Calculated properties

LiSi2As3 (Cc, #9); HSE06 hybrid DFT; calculated band gap 1.24 eV
L12 FePd3; r2SCAN meta-GGA; net magnetization 1.11 μB per atom [experiment: saturation moment per atom = 1.09 μB (Cu3Au type, 0 K, ordered state)]
Y2NbO4N (Pnma); r2SCAN+rVV10; atomic volume 13.8 A^3/atom
LiNb2O5 (Cmcm, #63); r2SCAN, from the optical spectrum; free-carrier plasma energy 1.90 eV
stumpflite (PtSb); r2SCAN+rVV10; photon-energy span of the hyperbolic band 0.00 eV; CIE 1976 a,b chroma 5; CIE 1976 lightness (L*) 86; CIE a* -1; b* component in CIE L*a*b* color space 5; smallest eigenvalue of the plasma frequency tensor 6.52 eV
Pr2ScRhO6 (Pmc2_1, #26); r2SCAN meta-GGA (remark: without LO-TO splitting); highest Γ-point phonon frequency 687 1/cm
GaAlN2 (P3m1, #156); r2SCAN+rVV10; density ρ 4.77 g/cm3; E_compound − E_competing phases 8 meV per atom; cohesive energy 5.28 eV atom⁻¹
Rh2NbSn (I4/mmm); r2SCAN meta-GGA; charge-current spin polarization Pj (majority spin positive) 25 %
padmaite (BiPdSe); GGA-PBEsol; ξ0 (clean limit) 2570 nm; product λ⟨ω²⟩ of EPC constant and mean square phonon frequency 77 meV²; London penetration depth λL in the clean limit 75 nm; electron-phonon-coupling-weighted log-average phonon energy 11.2 meV
LaNi3H6 (R-3m); r2SCAN meta-GGA; density ρ 6.45 g/cm3; E_compound − E_competing phases 226 meV per atom; cohesive energy 3.38 eV atom⁻¹; density of states at the Fermi level 0.30 per eV per atom
NiHg (Pm-3m); PBEsol with the coupling to phonons; electronic specific heat coefficient γ 3.37 mJ/(mol K²)
Y2MgZn2 (Cmmm); PBE, from the Fermi surface; average plasma frequency 3.79 eV
HgGaAlSe4 (I-4, #82); r2SCAN+rVV10; static relative permittivity 11.5
RhVO4 (Cmmm); r2SCAN meta-GGA; ΔEf -1.80 eV atom⁻¹
Cd3PI3 (Pm); r2SCAN+rVV10; atomic volume 35.4 A^3/atom
YPt2Ga2 (I4/mmm, #139), wavelength: 633, thickness: 10; PBE, from the optical spectrum; free-carrier plasma energy 5.95 eV